Computed values

A Sr dopant on a Cs site (Sr_Cs) in Cs2VCl4Br2 in I4/mmm, no. 139 (substituted fraction x = 1/8) was studied in r²SCAN+D3(BJ) (remark: doubtful: the reference from which the result counts may be unsound), where its substitution energy equals -3.05 eV.
Within PET-MAD-S 1.6 (machine-learned potential), Mg substituting for Ag in La2RuAgC in P4/mmm (1 in 6) is found to have a substitution energy of 0.39 eV.
Within HSE06, an Au dopant on a Mg site (AuMg) (4-fold site) in Mg2TiO4 in P4122, no. 91 (substituted fraction x = 1/8) is found to have a substitution energy of 7.76 eV.
An Al dopant on a B site (AlB) in BaAg2BSe4 in I-42m, no. 121 (substituted fraction x = 1/4) was studied in PBEsol, where its substitution energy equals -1.57 eV.
Within HSE06, a Se dopant on an O site (SeO) (site 1 of 3) in gamma-Ti3O5 (substituted fraction x = 1/20) (remark: doubtful: it includes the strain energy of another functional's geometry) is found to have a substitution energy of 5.61 eV.
A Nb dopant on a Cr site (NbCr) in A15 Cr3Si (substituted fraction x = 1/24) was studied in PBEsol, where its substitution energy equals 0.58 eV.
A Si dopant on a Ge site (SiGe) in Sr3GeO in Imma, no. 74 (substituted fraction x = 1/8) was studied in LDA (remark: doubtful: it includes the strain energy of another functional's geometry), where its substitution energy equals 0.53 eV.
A W dopant on a Ti site (WTi) (8-fold site) in Ti5Sb3 in P63/mcm, no. 193 (substituted fraction x = 1/20) was studied in r2SCAN, where its substitution energy equals 2.07 eV.
A Pb dopant on a Ga site (PbGa) (site 2 of 2) in Sc9Ga3O2 in P-3m1, no. 164 (substituted fraction x = 1/6) was studied in LDA (remark: doubtful: it includes the strain energy of another functional's geometry), where its substitution energy equals 0.44 eV.
Within rMS-RPBEl, an O dopant on a N site (ON) (next to 2 Ga and 2 In) in ordered In0.25Ga0.75N in Pmm2, no. 25 (substituted fraction x = 1/16) (remark: doubtful: it includes the strain energy of another functional's geometry) is found to have a substitution energy of -1.75 eV.
Pb substituting for Nb in D022 NbPd3 in I4/mmm (1 in 9) was studied in r²SCAN+SOC (remark: doubtful: it includes the strain energy of another functional's geometry), where its substitution energy equals 0.93 eV.
A Ta dopant on a U site (TaU) in Ba2UMnO6 in Fm-3m, no. 225 (substituted fraction x = 1/4) was studied in r2SCAN (remark: doubtful: it includes the strain energy of another functional's geometry), where its substitution energy equals 1.16 eV.
Ga substituting for Si in Lu2SiO5 in P21/c (1 in 4) was studied in HSE06, where its substitution energy equals 5.84 eV.
Within rVV10, Cl substituting for Se (site 1 of 5) in Hf4TaSe10 in P-3m1 (1 in 40) is found to have a substitution energy of -0.63 eV.
Ge substituting for In in Mg2HfIn in P4/mmm (1 in 8) was studied in N12, where its substitution energy equals -0.49 eV.
Ta substituting for Sc in rock-salt ScS in Fm-3m (1 in 16) was studied in optPBE-vdW, where its substitution energy equals 3.58 eV.